formula & symmetry & case & method & remark & result \\
\hline
alpha-Al2O3 & R-3c & Bi on Al's site, net spin 0 μB at charge +2 and 1 μB at charge +1 & HISS & such values missed their lab check & relaxation energy (charge +2, from the geometry of charge +1) 1.55 eV; Huang Rhys factor (charge +2, from the geometry of charge +1) 33; effective phonon energy (charge +2, along the +2/+1 configuration coordinate) 39 meV; relaxation energy (charge +1, from the geometry of charge +2) 1.72 eV; Huang Rhys factor (charge +1, from the geometry of charge +2) 38; effective phonon energy (charge +1, along the +2/+1 configuration coordinate) 39 meV \\
4H-SiC & P6$_{3}$mc, no. 186 & Ge$_{\mathrm{Si}}$–S$_{\mathrm{C}}$ pair, hh configuration (C at an h site, Si at an h site), magnetic moment 1 μB in charge state +1 and 0 μB in charge state 0 & HISS & the pair isn't bound at some charges; such values missed their lab check & relaxation energy (charge +1, from the geometry of charge 0) 0.68 eV; Huang Rhys factor (charge +1, from the geometry of charge 0) 12; effective phonon energy (charge +1, along the +1/0 configuration coordinate) 54 meV; relaxation energy (charge 0, from the geometry of charge +1) 0.45 eV; Huang Rhys factor (charge 0, from the geometry of charge +1) 7.2; effective phonon energy (charge 0, along the +1/0 configuration coordinate) 57 meV \\
Si & - & Ge$_{\mathrm{Si}}$–Pt$_{\mathrm{Si}}$ pair, total magnetic moment 0 μB for q = 0 and 1 μB for q = -1 & r²SCAN & the spin is unsure; the pair isn't bound at some charges; such values missed their lab check & relaxation energy (charge 0, from the geometry of charge -1) 0.12 eV; Huang Rhys factor (charge 0, from the geometry of charge -1) 8.7; effective phonon energy (charge 0, along the 0/-1 configuration coordinate) 14 meV; relaxation energy (charge -1, from the geometry of charge 0) 0.10 eV; Huang Rhys factor (charge -1, from the geometry of charge 0) 9.7; effective phonon energy (charge -1, along the 0/-1 configuration coordinate) 11 meV \\
alpha-quartz SiO$_{2}$ & - & Al$_{\mathrm{Si}}$–Ge$_{\mathrm{Si}}$ pair, μ$_{tot}$(q = +1) = 2 μB, μ$_{tot}$(q = 0) = 1 μB, q = +1 in a metastable atomic configuration & HSE06 & the pair isn't bound at some charges; from an extrapolated curve; such values missed their lab check & relaxation energy (charge +1, from the geometry of charge 0) 0.76 eV; Huang Rhys factor (charge +1, from the geometry of charge 0) 18 \\